Crystal	Space group	Case	Theory	Remark	Result
Y2Zr2O7	C2/m	(010) surface, 4.7 Å film	HSE12	-	calculated lowest direct band-gap energy E_dir 4.994 eV
Y₂TiPd₉	P4/mmm, no. 123	V_Y[0] defect, 24-atom cell, from the pure elements	DFT (PBEsol)	-	E_form 5.5 eV
Sc₂MnNiO₆	P2₁/c, no. 14	(0 1 0)-oriented surface, 8.0 Å film	HSE06 hybrid DFT	not the ground state	net magnetization 0.5 μ_B/atom
Pt3Ag2	-	(0001) film, about 12 Å thick, with Ru for the outermost Pt	r2SCAN meta-GGA	doubtful	WF 5.4 eV
Nb₂Cr₃Si	P6₃/mmc, no. 194	Al_Si defect, 1 in 6	r2SCAN meta-GGA	-	a 4.833 Å; c-axis length 8.159 Å; doped-site bond distance d_avg, averaged over the 6 nearest neighbours 2.519 Å; volume change per atom 0.506 %
ordered W₀.₅Mo₀.₅STe	P2/m, no. 10	two-dimensional crystal, 2 layers	r2SCAN+D3(BJ)	-	cleavage energy E_cl 0.5 J/m^2
InGa₄Bi	P6/mmm, no. 191	(11-20)-oriented surface, 4.7 Å film	DFT (PBEsol)	-	surface formation energy 0.5 J/m^2
SbSeCl	P3m1, no. 156	two-dimensional crystal, 1 layer	rVV10	-	calculated lowest direct band-gap energy E_dir 1.718 eV